Calculated properties

r²SCAN+rVV10 predicts that t-HfO2:Na (P42/nmc) with 6.25% Na on the cation sublattice and 4.69% charge-compensating V_O on the O sublattice (stress-free, one quasi-random Hf30Na2O61 cell) (remark: the tetragonal cell is distorted, and is tetragonal only on average) has a Q_Bader(Na), mean of 0.89 e, a Q_Bader(Hf), mean of 2.73 e and a Q_Bader(O), mean of -1.37 e.